Simulation summary

GGA-PBE gives a Ba atom occupying a La lattice site in CaCu5-type Ni5La (16.7% Ba doping) a density of states within about 0.4 eV of the Fermi level of 1.139 states/eV per atom, a spin polarisation near the Fermi level of -36.16 %, a net spin moment of the cell of 9.028 μB and a largest spin moment on one atom of 0.369 μB. GGA-PBE predicts that a neutral Be vacancy in BeGeCTe (I212121) (under +3% of biaxial strain in the (010) plane (on the ordered crystal's own axes), 32-atom cell, from the pure elements) (remark: doubtful: it includes the strain energy of another functional's geometry) has a defect formation energy of 1.44 eV. GGA-PBEsol predicts that Cu substituting for Cd in CdZnSe2 (P-4m2) (12.5% Cu) has a lattice constant a of 4.085 Å, a lattice constant c of 5.871 Å, a mean distance from the doped site to its 4 nearest neighbours of 2.399 Å and a change in volume per atom of -2.186 %. LDA gives the (100) face of BiY2O2 (I4/mmm) (slab thickness = 3.9 Å) (remark: doubtful) a density of states within about 0.2 eV of the Fermi level of 0.416 states/eV per atom. MACE-MPA-0 (machine-learned potential) predicts that SnPdCu2 (P21/m) has a bulk modulus of 114 GPa. AM05 predicts that NbTaC2 (P-6m2) has a density of states within about 0.4 eV of the Fermi level of 0.406 states/eV per atom. LDA predicts that a sheet of NbOI2 (C2) (1 layer) (remark: doubtful) has an ionization potential of 5.16 eV. LDA gives an atomically thin sheet of MoWS2Se2 (Cm) (5-layer) (remark: doubtful) a mean electron mass of 0.50 electron masses. GGA-PBE predicts that the (11-20) face of InGaSb2 (P3m1) (slab thickness = 8.8 Å) (remark: doubtful: it includes the strain energy of another functional's geometry) has a surface energy of 0.27 J/m². GGA-PBE predicts that a Fe atom occupying a Pt lattice site in PtBaSi (P213) (1 of 8 replaced) has a density of states within about 0.4 eV of the Fermi level of 0.399 states/eV per atom, a spin polarisation near the Fermi level of -24.87 %, a net spin moment of the cell of 2.12 μB and a largest spin moment on one atom of 2.039 μB. LDA gives the (100) face of In3ScTe4 (I-42m) (slab thickness = 4.1 Å) a computed band gap of 0.64 eV. r²SCAN predicts that a neutral Ga-on-Al antisite (next to 2 As and 2 Sb) in Al2Ga3AsSb4 (Imm2) (50-atom simulation cell, with respect to the elemental phases) has a defect formation energy of 0.21 eV. LDA predicts that the (010) face of InCu2LaO4 (C2/m) (slab thickness = 3.6 Å) has an ionization potential of 5.44 eV. PBE+D3(BJ) predicts that a S atom occupying a Br lattice site in Cd2Cl3Br (P3m1) (1 of 4 replaced) has a substitution energy of 2.39 eV. GGA-PBE predicts that the (001) face of rock-salt AlN (slab thickness = 10.1 Å) (remark: doubtful: it includes the strain energy of another functional's geometry) has a surface energy of 1.24 J/m². GGA-PBE predicts that the (110) surface of MnCo3 (Pmmm) (8.1 Å film) has a surface energy of 2.13 J/m². GGA-PBEsol predicts that an atomically thin sheet of Sn2Pb2Se3S (remark: doubtful) has an electron affinity of 3.02 eV. GGA-PBEsol predicts that the (100) face of TiAg4S4 (I-42m) (slab thickness = 8.8 Å) has a mean distance to the nearest neighbour of 2.344 Å, a distance between the film's outermost nuclei of 9.227 Å and a shortest distance between two atoms of 2.259 Å. r²SCAN gives Sn3GeO8 (Immm) a lattice constant a of 6.252 Å, a lattice constant b of 6.620 Å and a lattice constant c of 6.632 Å. optB88-vdW predicts that TaHfC2 (P4/mmm) (remark: doubtful: it includes the strain energy of another functional's geometry) has an energy of formation of -0.91 eV per atom. PBE+D3(BJ) predicts that ReMoS4 (Cm) has a lattice constant a of 12.15 Å, a lattice constant b of 3.119 Å, a lattice constant c of 5.461 Å, a density of 6.661 g/cm³, a mean distance to the nearest neighbour of 2.386 Å and a β of the conventional cell of 98.73 °. GGA-PBEsol gives the (100) surface of AuCu2Sn3 (C2/m) (10.9 Å film) a work function of 4.39 eV. HSE06@PBE gives the (110) face of zinc-blende SnC (10.7 Å thick hydrogen-passivated film) a computed band gap of 2.48 eV. LDA predicts that the (001) face of orthorhombic InS (Pnnm) (slab thickness = 5.9 Å) has an electron affinity of 4.88 eV. PBE+D3(BJ) predicts that an atomically thin sheet of BiSbSTe2 (R3m) (3-layer) has a mean distance to the nearest neighbour of 2.928 Å, a height between the outermost atoms of 26.57 Å and a mean spacing of the layers of 9.691 Å. PBE+D3(BJ) gives BiSbTe3 (P21/m) an energy of formation of -0.18 eV per atom. Measurements on GaInP2 (phase not stated) find a band gap of 1.8 eV. mBJ gives GaInP2 (P3m1) a computed widest gap near the Fermi level of 1.536 eV and a computed gap between filled and empty levels of 1.536 eV. GGA-PBEsol predicts that Ti2ZrHfO8 (Pm) (remark: doubtful: the cell and its end members may not have kept one structure) has an energy of mixing from HfTiO4 and ZrTiO4 in the P21/m structure of 0.386 meV/atom. r²SCAN gives a neutral I-site vacancy in Al2La2I (P63/mmc) (40-atom supercell) a density of states within about 0.4 eV of the Fermi level of 0.488 states/eV per atom. GGA-PBE gives the (110) face of AgPtMg2 (P4/mmm) (slab thickness = 6.6 Å) a computed band gap of 0.00 eV. Experiment gives ZrO2 (tetragonal, P42/nmc) a mean surface energy of 0.9 J/m² (powder, nanostructure, surface enthalpy, nanocrystalline, area from XRD crystallite size, oxide melt solution calorimetry). GGA-PBE predicts that the (100) face of t-ZrO2 (slab thickness = 9.0 Å) (remark: doubtful: it includes the strain energy of another functional's geometry) has a surface energy of 1.32 J/m². B3LYP+D3(BJ)-ATM gives the (11-20) face of InScN2 (P3m1) (slab thickness = 5.3 Å) a computed smallest direct gap of 2.402 eV.